Ga(acac)3 adsorbed on α-cristobalite SiO2(101) with 4.9 single silanols per nm², intact molecule, surface coverage 0.61 nm^-2 by r2SCAN+rVV10 (remark: this method missed its lab check) → energy of adsorption, negative when adsorption is favorable -1.44 eV